First-principles data

[HSE06 hybrid DFT] CuCdVO4 (Cmcm), (010)-oriented surface, terminated by 2 O over Cu, from the bulk band edges: conduction band minimum below the vacuum level = 4.06 eV
[HSE06 hybrid DFT] YAgSe2 (P-42_1m), (110)-oriented surface, terminated by a half layer of Ag over Se, from the bulk band edges: conduction band minimum below the vacuum level = 4.05 eV
[r2SCAN with HSE06 band edges] La3AlO6 (Cmc2_1), Al(La) center, Wyckoff 8b, (x, y, z) = (0.19, 0.39, 0.04): unpaired-spin count for q = +2 = 0.00, unpaired-spin count for q = 0 = 0.00, unpaired-spin count for q = -1 = 1, unpaired-spin count for q = -2 = 0.00
[r2SCAN meta-GGA] rhombohedral GdOF, (0001)-oriented surface, terminated by F over Gd, from the bulk band edges: ionization potential (IP) = 6.65 eV
[r2SCAN meta-GGA] Zr2Co6B (Fm-3m), (110)-oriented surface, terminated by 2 Co over Zr2Co2B: E_surf = 2.68 J m⁻²
[r2SCAN with HSE06 band edges] rock-salt MgO, Cu(Mg) center: ZPL energy for hole capture by the -1 charge state = 3.87 eV, reorganisation energy λ for hole capture by a centre of charge -1 = 1.24 eV, mean phonon energy E_ph for capture of a hole by the -1 charge state = 69 meV, S (Huang–Rhys, lower bound) for h⁺ capture at q = -1 = 18.2, classical energy barrier for hole capture by multiphonon emission at charge -1 = 1.38 eV, PL peak position for radiative hole capture by the -1 charge state = 2.62 eV
[r2SCAN meta-GGA] Sc3Se2S2 (C2/m), (201)-oriented surface, terminated by Se over Sc: E_surf = 0.57 J m⁻²
[r2SCAN+rVV10] CdGe0.5Si0.5As2 (I-42d), random alloy: average Ge–As nearest-neighbor distance = 2.43 Å, average Si–As nearest-neighbor distance = 2.36 Å
[r2SCAN+rVV10 with HSE06 band edges] IrTe6Br3 (R-3c), S(Br) center, equilibrated with the crystal's decomposition phases (remark: further charges may be stable): formation energy ΔE_f with the Fermi level at the center of the bandgap = 0.61 eV
[r2SCAN meta-GGA] Co1.5Rh0.5MnAl (Fm-3m), random alloy: average Co–Mn nearest-neighbor distance = 2.48 Å, average Co–Al nearest-neighbor distance = 2.49 Å, average Rh–Mn nearest-neighbor distance = 2.55 Å, average Rh–Al nearest-neighbor distance = 2.53 Å
[r2SCAN meta-GGA] Ca2CrN3 (P-1), (110)-oriented surface, terminated by Ca over N, from the bulk band edges: ionization potential (IP) = 1.92 eV
[r2SCAN with HSE06 band edges] sapphire (Al2O3), B(Al) center: trap level E_t − E_v (1+/0) = 1.87 eV, trap depth E_c − E_t (1+/0) = 6.22 eV, trap level E_t − E_v (0/1-) = 7.04 eV, trap depth E_c − E_t (0/1-) = 1.06 eV, trap level E_t − E_v (1-/2-) = 7.17 eV, trap depth E_c − E_t (1-/2-) = 0.93 eV
[CCSD(T) embedded in RPA+] zinc-blende GaP, O interstitial migration, charge state 0 (remark: The region's orbitals weren't clearly set apart from the rest in both structures, so the two regions may not be alike): 3D migration barrier = 2.39 eV
[r2SCAN with HSE06 band edges] Ag2ZnSnS4 (I-42m), Al on Zn's site: trap level E_t − E_v (1+/0) = 1.32 eV, trap depth E_c − E_t (1+/0) = 0.02 eV
[HSE06 hybrid DFT] CaAl4O7 (C2/c), O(i) center (remark: further charges may be stable): trap level E_t − E_v (0/1-) = 2.68 eV, trap depth E_c − E_t (0/1-) = 3.14 eV, trap level E_t − E_v (1-/2-) = 2.83 eV, trap depth E_c − E_t (1-/2-) = 3.00 eV
[r2SCAN+rVV10 with HSE06 band edges] 1T-SnS2, S(i) center: emission linewidth at 300 K for electron capture by the +1 charge state = 0.31 eV